Simulation summary

| compound | system | method | remark | result |
|---|---|---|---|---|
| In-Zn-O in the amorphous phase (In:Zn at. ratio 5:1) | O atom (bonded to 2 In and 2 Zn; 3.73 Å from the defect) at an O vacancy holding one H (charge -1; as H on metal; the missing O was bonded to 4 In; nearest metals In at 2.0 Å, In at 2.2 Å, In at 2.3 Å, In at 2.4 Å and Zn at 3.3 Å) | r2SCAN | such values missed their lab check; a learned potential made the glass; it may ionize in a larger cell; metals trap two of the electrons, and in HSE06 such forms are almost never as stable as charge +1 | ¹⁷O NMR quadrupolar coupling parameter C_Q -1.55 MHz; EFG asymmetry parameter η 0.25 |
| the reaction NbI5* → NbI4* + I* on Si-terminated NbSi2(10-12) precovered with 9.8 H per nm² | 1.53 nm² cell | RPBE//rev-vdW-DF2 | the surface itself rearranges; the layer rearranges into a higher form than its reference, and a lower one may exist; any barrier to entering the layer is left out | apparent activation barrier, referenced to the gas-phase reactant 0.11 eV |
| D1a WNi4 | - | r2SCAN | not checked against measurements | SF,open/SF,total 98 %; closed electron pocket share of the Fermi surface area 2 % |
| an O vacancy with added N near the interface of amorphous SiO2 on amorphous InGaZnO4 | 3.3 Å into the amorphous InGaZnO4 from interface 1 | r2SCAN | one site in one model; the glass itself may hold the carrier; the passivant doesn't stay bonded at the defect; includes a wider rearrangement of the stack; an unsure charge correction; the same calculation in HSE06 missed its lab check | thermodynamic transition level ε(+5/-1) relative to the valence band maximum of amorphous InGaZnO4 1.39 eV |